rhombohedral AlLaO3, Cu-for-Al substitution, net magnetization 2 μB (q = 0), 1 μB (q = -1) by DD-r2SCAN → transition level ε(0/−) measured from the VBM 2.44 eV, transition level ε(0/−) measured down from the CBM 3.80 eV
polar Pca2₁ phase of ZrO2 with 3.12 cat.% Al and 3.12 cat.% V, 0 GPa, Zr30AlVO64 quasirandom supercell, single configuration by r2SCAN+rVV10 (remark: not checked against measurements) → calculated band-gap energy (counting any defect levels) 2.04 eV